First-principles data

CH3CH2OH adsorbed on Ru(0001) by rev-vdW-DF2 → shortest O–Ru bond length between adsorbate and surface 2.27 angstrom, largest C-H bond length inside the adsorbate 1.11 angstrom, C–C bond length in the adsorbate 1.51 angstrom, carbon–oxygen bond length in the adsorbate 1.46 angstrom, oxygen–hydrogen bond length in the adsorbate 0.98 angstrom